First-principles data

Task: estimate the r2SCAN result for zinc-blende aluminum arsenide [F-43m] (ε_biax = +2.25% in the (001) plane).
Answer: theoretical VBM–CBM gap 1.57 eV
Measurements on unstrained AlAs (zincblende, F-43m) find a band gap of 2.15 eV (300 K, indirect, excitonic gap, photoluminescence).

Task: estimate the r2SCAN result for IrCo2NiAl4 [P4/mmm].
Answer: theoretical VBM–CBM gap 0.00 eV